Computed values

## In2BAsSb2 (Pm)
DFT (PBE) results
average distance from the B site to its 4 nearest neighbors: 2.374 Å

## In3BN4 (Cm)
DFT (LDA) results
average distance from the B site to its 4 nearest neighbors: 1.736 Å